Calculated properties

Compound; Space group; Case; Theory; Formation enthalpy [eV]
trigonal Cu2In3; P-3m1; neutral copper monovacancy (VCu), 30-atom simulation cell, In-rich chemical potentials; PBEsol; -0.1